Calculated properties

Compound, Case, Theory, Lowest harmonic frequency [cm^-1]
gaseous Ti(C6H10NO2)2(OtBu)2 (C6H10NO2 has SMILES CC([O-])=CC(=O)N(C)C), "from the crystal with space group C2/c, 2 formula units per primitive cell", rev-vdW-DF2, 17